compound, symmetry, case, method, remark, Seebeck coefficient at 600 K (doping 1e+18 per cm³) [μV/K], Seebeck coefficient at 600 K (doping 1e+19 per cm³) [μV/K], Seebeck coefficient at 600 K (doping 1e+20 per cm³) [μV/K], Seebeck coefficient at 600 K (doping 1e+21 per cm³) [μV/K]
AlF3, Im-3, holes, r2SCAN + spin-orbit coupling, "The holes are so heavy that they may hop rather than move in bands, which the calculation assumes", 878, 680, 482, 283
Bi2Te3, "P-3m1, #164", valence-band holes, HSE06 + spin-orbit coupling, -, -45, 32, 166, 85